With r2SCAN, we obtain for Ru2NiCuAl4 (I4mm) a formation energy of -0.64 eV per atom.
Calculations on VHfNbC₃ (P3m1) with HSE12s yield a theoretical band gap of 0.00 eV.
With PBEsol, we obtain for a slab cut parallel to the (010) plane of SrAu₂AgGe (thickness ≈ 9 Å, indexed as {100} in the underlying tetragonal cell, Pb substituted for the outermost Ge) a mean distance to the nearest neighbour of 2.746 Å, a height between the outermost atoms of 8.961 Å and a distance from a replaced site to the nearest atom of the rest of the film of 2.755 Å.
Calculations on the (110) TaPd surface (P4/nmm) (thickness t = 11.6 Å) with MGGAC yield a density of states within about 0.2 eV of the Fermi level of 0.691 states/eV per atom.
With SCAN+rVV10, we obtain for SrCaNCl (R3m) a mean electron effective mass of 0.57 electron masses.
With r2SCAN+SOC, we obtain for neutral antisite gold on the gallium sublattice (Au_Ga) (next to 4 Au and 6 Cu) in Au₃Cu₇Ga₄ (P1̄) (28-atom supercell, referenced to the pure elements) (remark: doubtful: it includes the strain energy of another functional's geometry) a formation energy of 0.11 eV.
Calculations on YTi₂Ni₉ (R3̄m) with r2SCAN yield an elastic constant C33 of 328.3 GPa, an elastic constant C44 of 64.02 GPa, a Poisson's ratio (Hill average) of 0.320, a longitudinal speed of sound in a polycrystal of 6.057 km/s, a transverse speed of sound in a polycrystal of 3.116 km/s and an elastic Debye temperature of 446.2 K.
With PET-OMat-S (machine-learned potential), we obtain for gold at the palladium position (Au_Pd) (next to 10 Pd and 2 Sn) in Pd₅Sn (R32) (1/20 substitution) a substitution energy of 0.06 eV.
With PBEsol, we obtain for the (010) surface of CoIn2 (Fddd) (7.0 Å film) a surface energy of 1.11 J/m².
With HSE06, we obtain for a neutral vacant arsenic site (Va_As) in MgRh₆SiAs₃ (P6̄m2) (33-site supercell) a density of states within about 0.4 eV of the Fermi level of 0.340 states/eV per atom.
Calculations on bismuth at the hafnium position (Bi_Hf) (next to 4 S and 2 Se) in ordered Hf₀.₇₅Ti₀.₂₅S₁.₇₅Se₀.₂₅ (Cm) (1/9 substitution) with HSE06+D3(BJ) yield a theoretical widest gap near the Fermi level of 1.259 eV and a theoretical gap between filled and empty levels of 0.000 eV.
With r2SCAN+rVV10, we obtain for Ca substituting for Sr (site 2 of 2) in Sr3Fe2CoO9 (P-3m1) (1 in 9) a substitution energy of 0.23 eV.
Calculations on a slab cut parallel to the (110) plane of CaNbRh₂ (film thickness ~9 Å, plane indexed on the ordered lattice, Li replacing the outermost Ca atoms) with HSE06 yield a theoretical band gap of 0.00 eV.
With r2SCAN, we obtain for ordered Ba₀.₅Sr₀.₅Al₂S₂Se₂ (C222) a formation energy of -1.61 eV per atom.
With r2SCAN, we obtain for a neutral La-on-Al antisite (4-fold site) in La2AuZn4Al3 (P-4m2) (30-atom cell, from the pure elements) a formation energy of 0.95 eV.
Calculations on AgZnPS₃O (P1) with SevenNet-l3i5 (machine-learned potential) yield a volume of 21.5 Å³ per atom.